Simulation summary

Task: estimate the HSE06 result for post-perovskite sodium magnesium fluoride.
Answer: computed E_g^dir 9.26 eV

Q: What does HSEsol give for MgCd2WO6 (R3)?
A: The computed E_g^dir is 4.51 eV, the density is 7.41 g/cm^3 and the energy above the convex hull of competing phases is 18 meV per atom.

Q: What does r²SCAN+U give for 1:2 ordered perovskite Sr3NiTa2O9?
A: The computed E_g^dir is 3.92 eV.

Task: estimate the r²SCAN+U result for Cs2MgNiO4 (I-4).
Answer: computed E_g^dir 0.27 eV

Q: What does HSE06 give for ThTaN3 (Pm-3m)?
A: The computed E_g^dir is 0.88 eV.

Task: estimate the r²SCAN+rVV10 result for Tl2HgI4 (Ama2).
Answer: computed E_g^dir 2.37 eV

Q: What does r²SCAN+U give for Ba2CrF6 (P-1)?
A: The computed E_g^dir is 2.53 eV.

Q: What does HSE06 give for ScZr2Br2Cl5 (P1)?
A: The computed E_g^dir is 0.73 eV.

Task: estimate the HSE06 result for K2HgSn (Cmcm).
Answer: computed E_g^dir 0.54 eV

Q: What does HSE06 give for KTlPb2S3 (Cc)?
A: The computed E_g^dir is 1.91 eV.

Task: estimate the HSE06 result for SrTe2 (I4/mcm).
Answer: computed E_g^dir 2.07 eV

Experiment gives Ag3SbS3 (R3c) a density of 5.85 g/cm³.
Q: What does HSE06+D3 give for pyrargyrite (silver thioantimonite)?
A: The computed E_g^dir is 2.13 eV, the density is 6.11 g/cm^3 and the energy above the convex hull of competing phases is 12 meV per atom.

Task: estimate the HSE06 result for orthorhombic barium vanadium sulfide (Cmc2_1).
Answer: computed E_g^dir 1.43 eV

Q: What does HSE06 give for ZrAuAl (F-43m)?
A: The computed E_g^dir is 0.86 eV.

Task: estimate the HSEsol result for RbCdP (P-6m2).
Answer: computed E_g^dir 0.93 eV, density 4.31 g/cm^3 and energy above the convex hull of competing phases 24 meV per atom

Q: What does HSE06 give for Na2GeN2 (Ibam)?
A: The computed E_g^dir is 3.04 eV, the density is 3.53 g/cm^3 and the energy above the convex hull of competing phases is 16 meV per atom.

Q: What does r²SCAN+rVV10 give for MnCrF4 (I4/mcm)?
A: The computed E_g^dir is 2.19 eV.

Task: estimate the HSE06 result for Ra2PbPoO6 (C2/m).
Answer: computed E_g^dir 1.98 eV, density 9.60 g/cm^3 and energy above the convex hull of competing phases -12 meV per atom

As measured, Cs2PbI2Cl2 (I4/mmm) has an optical gap of 3.04 eV (direct, exciton absorption subtracted, UV-vis diffuse reflectance).
Q: What does HSE06 give for Ruddlesden–Popper Cs2PbI2Cl2?
A: The computed E_g^dir is 3.17 eV.

Q: What does r2SCAN give for K2Mn4S5 (C2/m)?
A: The computed E_g^dir is 2.17 eV.

Task: estimate the HSE06 result for Na2Mn3Cl8 (R-3m).
Answer: computed E_g^dir 5.20 eV and density 2.57 g/cm^3

Task: estimate the HSE06 result for ordered Ga0.5Al1.5Te3 (P1).
Answer: computed E_g^dir 2.01 eV

Task: estimate the r2SCAN result for Ba3CuPdO5 (Cmmm).
Answer: computed E_g^dir 0.54 eV

Task: estimate the r²SCAN+U result for Be2MnO3 (Cc).
Answer: computed E_g^dir 3.86 eV